At the LAK level, Sc₄C₂SbAs (P-6m2) shows a DOS within ~0.2 eV of E_F of 0.259 states/eV per atom. According to HSE06, Cd3SnSeTe3 (P4/mmm) has an enthalpy of formation of -0.39 eV per atom. According to GGA-PBEsol, niobium oxydiiodide (C2/m) (remark: doubtful) has a hole effective mass (harmonic mean over directions) of 1.563 m_e. At the r²SCAN level, ZnHfS2O (Cc) shows a cell volume per atom of 17.4 A^3/atom. At the r²SCAN level, the yttrium indium bismuth oxide YIn₅Bi₂O₁₄ (C2/m) shows an enthalpy of formation of -1.72 eV per atom. At the LDA level, the sodium yttrium bismuth telluride Na₂YBiTe₄ (P2/m) shows a calculated E_g (direct) of 1.334 eV. According to HSE06, Cu₂CdSnS₂Te₂ (Fmm2) (pressurized to 1 GPa) has a calculated bandgap of 0.59 eV. At the GGA-PBEsol level, calcium thioaluminate (I422) shows a C33 of 147.7 GPa, a C44 of 26.47 GPa, a ν (Hill average) of 0.253, a longitudinal sound velocity v_l (polycrystalline) of 5.611 km s⁻¹, a v_t (polycrystal) of 3.225 km s⁻¹ and a Debye temperature Θ_D from the average sound velocity of 385.7 K.